Task: estimate the optB88-vdW//rev-vdW-DF2 result for the reaction Ti(CH3CH(CH3)O)2* → Ti(CH3CH(CH3)O)* + CH3CH(CH3)O* on Si-terminated C54-TiSi2(111) (remark: this method puts whole depositions too far uphill).
Answer: reaction energy (each species adsorbed separately) 0.13 eV

Q: What does HSE06 give for a silicon-site vacancy (V_Si) in zircon-type HfSiO4 (lowest-energy structure taken separately for each charge) (remark: the supercell may bias an open shell's anisotropy; not checked against measurements)?
A: The lowest principal value of the elastic dipole (positive if it expands the crystal) (charge -1, Fermi level at the valence band top) is -2.5 eV, the middle principal value of the elastic dipole (positive if it expands the crystal) (charge -1, Fermi level at the valence band top) is 7.5 eV and the highest principal value of the elastic dipole (positive if it expands the crystal) (charge -1, Fermi level at the valence band top) is 13.4 eV.